DFT results

When Y2RhSn2 (C2/m) is calculated with r²SCAN, the ρλ along the worst axis is 36.5 ×10⁻¹⁶ Ω m².
When LaPt<sub>3</sub>Ga<sub>6</sub> (#11) is calculated with r²SCAN, the ρλ along the worst axis is 47.3 ×10⁻¹⁶ Ω m².
We ran r²SCAN on Ti2VIr (P4/mmm) and found that its ρλ along the worst axis is 16.8 ×10⁻¹⁶ Ω m².
We ran r²SCAN on Pt<sub>3</sub>AuAs<sub>8</sub> (#148) and found that its ρλ along the worst axis is 29.7 ×10⁻¹⁶ Ω m².